Computed values

- the aqueous reaction H2O + GeH2(GeH3)2 → H2 + GeH(OH)(GeH3)2, undissociated molecules at 1 mol/L in pure water, no explicit solvent: r²SCAN-D4/SMD//B3LYP-D4 (remark: checked against only a few measurements) Gibbs energy of reaction at 25 °C 1.1 kJ/mol
- gas-phase reaction GeH3Me → GeH2 + CH4: transition-state theory on CCSD(T)//PBE0-D3(BJ) (remark: not checked against measurements) log10 of the high-pressure rate constant in s⁻¹ (200 °C) -13.7, log10 of the high-pressure rate constant in s⁻¹ (300 °C) -8.8, log10 of the high-pressure rate constant in s⁻¹ (400 °C) -5.4
- gas-phase reaction SnCl3(OEt) → SnCl2(OEt) + Cl: a collision-limit estimate on PBE0-D3(BJ) (remark: not checked against measurements) log10 of an upper bound on the high-pressure rate constant in s⁻¹ (200 °C) -20.8, log10 of an upper bound on the high-pressure rate constant in s⁻¹ (300 °C) -14.2, log10 of an upper bound on the high-pressure rate constant in s⁻¹ (400 °C) -9.5
- OH-terminated amorphous TiO2 (4.1 OH nm⁻²), reaction C6H6N* + H2 → aniline + H* at a full inhibitor layer of aniline (bound by aniline + OH* → C6H6N* + H2O; 2.7 per nm²), 1.46 nm² supercell: HSE06-D3(BJ)//r²SCAN+rVV10 (remark: r2SCAN+rVV10 missed its lab check on layers' densities and losses; one patch of a glass that a learned potential made) activation barrier (from the adsorbed state) 1.15 eV, transition-state energy (relative to the separated reactants) 0.98 eV, reaction energy (from the separated reactants to the adsorbed products) 0.18 eV, reaction energy (from the separated reactants to the separated products) 1.47 eV, desorption energy of the gaseous product 1.29 eV
- niobium adatom on the silicon-terminated (10-11) face of C40-phase NbSi2, most stable rearrangement of the surface atoms found with 1×1 periodicity: RPBE + transition-state theory with r²SCAN vibrations (remark: the same calculation in r2SCAN missed its lab check on pure metals' adatoms; its lowest form is Nb on Si's site plus Si adatom; a lower path may exist; this form of the face wouldn't be stable in equilibrium) log10 of the defect's own diffusion coefficient in cm²/s at 300 °C (along [010]) -14.6, log10 of the surface mass-transport diffusivity δD in cm³/s at 100 °C (along [010], stoichiometric crystal) -42.9, log10 of the surface mass-transport diffusivity δD in cm³/s at 300 °C (along [010], stoichiometric crystal) -31.9, log10 of the surface mass-transport diffusivity δD in cm³/s at 400 °C (along [010], stoichiometric crystal) -28.8
- AlAs (aluminium arsenide) (F-43m, #216), tin replacing aluminum at the intrinsic stacking fault on the (111) plane, net charge +1 e: r²SCAN Bader charge of Sn (on the site nearest the fault plane) 0.87 e, distance from Sn to its nearest atom (on the site nearest the fault plane) 2.604 Å, Bader charge of Sn (far from the fault) 0.86 e, distance from Sn to its nearest atom (far from the fault) 2.603 Å
- Ge(001)-(2×1), bare except at the reaction site, reaction GeH2* → Ge* + H2(g) (elimination from an adsorbed fragment; the group's H leaves with one of its own H atoms) bridging the two atoms of one dimer (Ge and Ge), 2.56 nm² surface cell: r²SCAN+rVV10 (remark: not checked against measurements; the surface rearranged as it relaxed) activation barrier 1.10 eV, reverse barrier (from the adsorbed products) 0.49 eV
- elementary step Pt(CH2CHCH2)2* → Pt(CH2CHCH2)* + CH2CHCH2* on Si-terminated PtSi(011) (b < a < c setting): RPBE//rev-vdW-DF2 (remark: this method puts whole depositions too far uphill) reaction energy (each species adsorbed separately) 0.00 eV
- InGaZnO4 (indium gallium zinc oxide) (P2/m, #10), Hf–vacancy defect pair (Hf_In–Va_Ga), cation-ordered structure, lowest-energy configuration for each charge state: HSE06 (remark: the supercell may bias an open shell's anisotropy; not checked against measurements) change in formation energy at a hydrostatic volume change of -1.5% (charge -1, Fermi level at the valence band top) 34 meV, change in formation energy at a hydrostatic volume change of +1.5% (charge -1, Fermi level at the valence band top) -67 meV, change in formation energy at -2% biaxial strain in the (001) plane (charge -1, Fermi level at the valence band top) 203 meV, change in formation energy at +2% biaxial strain in the (001) plane (charge -1, Fermi level at the valence band top) -303 meV, change in formation energy at -1% strain under uniaxial stress along [100] (charge -1, Fermi level at the valence band top) 13 meV, change in formation energy at +1% strain under uniaxial stress along [100] (charge -1, Fermi level at the valence band top) -18 meV
- hydrogen transfer from adsorbed CHOH to the Si-terminated (10-11) surface of hexagonal MoSi2 to form adsorbed COH: harmonic transition-state theory on rev-vdW-DF2 (remark: this method missed its lab check on barriers; the barrier may be too low, as DFT didn't follow the whole path) log10 of the forward rate constant in s⁻¹ (200 °C) 6.4, log10 of the forward rate constant in s⁻¹ (300 °C) 7.6, log10 of the forward rate constant in s⁻¹ (400 °C) 8.4, log10 of the backward rate constant in s⁻¹ (300 °C, per site at unit coverages) 7.7
- the gas-phase dissociative ionization e⁻ + AlClBr → AlBr⁺ + Cl + 2 e⁻: ωB97M-V//ωB97X-D3(BJ) (remark: not checked against measurements) thermochemical threshold energy at 0 K 11.97 eV
- bare W(110), reaction nPrCOOH → C4H7O2* + H* (by C-H scission; nPrCOOH = butanoic acid), 1.13 nm² cell: RPBE//r²SCAN+rVV10 (remark: not checked against measurements) reaction energy (from the separated reactants to the adsorbed products, with the surface annealed) -0.55 eV
- amorphous SiO2 surface with 4.1 OH groups per nm², band of the C-H stretch of CH3 bonded to C (one mode per cell) at the reacting site before the step O-H* + O-Hf(NEtMe)3* → (O)2Hf(NEtMe)2* + HNEtMe (earlier: Hf(NEtMe)4 binds at O-H and loses NEtMe as HNEtMe), cell area 1.5 nm²: GGA-PBEsol (remark: not checked against measurements; one small patch, and a learned potential made the glass) infrared intensity (per cell, field normal to the surface) 0.2 km/mol
- bixbyite In2O3 (Ia-3), N on O's site next to a vacancy of In, charge +4, C1 symmetry, local vibrational mode: the 2nd highest of 6 found about its light atoms: r²SCAN (remark: further local modes may be missing) share of the mode's kinetic energy (on the defect's N) 0.62, share of the mode's kinetic energy (on an O 1.24 Å from the defect's N) 0.19, share of the mode's kinetic energy (on an O 1.23 Å from the defect's N) 0.15, share of the mode's kinetic energy (on an O 1.30 Å from the defect's N) 0.03, angle of the motion from a ⟨111⟩ direction (for the defect's N) 17 degrees
- otherwise H-covered Si(001)-2×1, band of the antisymmetric Si-H stretch of SiH2 bonded to Ge and Si (one mode per cell) at the reacting site after the step Si2H6(g) → Si2H5* + H* (at the two atoms of one dimer (bare Si and bare Ge)), 2.4 nm² cell: rev-vdW-DF2 (remark: not checked against measurements; the product may have lower forms) infrared intensity (per cell, field normal to the surface) 11 km/mol
- uncovered (111) face of iridium, surface Ir atom (bonded to H and 9 Ir, and to Al of the adsorbate; 0.1 Å above the adsorbate-free surface's top heavy atom) beside reacted AlHMe2 (split into CH3Al (on Ir), H (on Ir) and CH3 (on Ir)), surface coverage 0.98 nm⁻²: PBEsol ΔSCF on r²SCAN+rVV10 geometries (remark: its lab check passed, but had no case like this; other products may be lower) core-level Ir 4f7/2 binding energy (from the Fermi level, calibrated to one measured line) 60.65 eV, core-level Ir 4f7/2 binding-energy shift (relative to the substrate's own line) -0.15 eV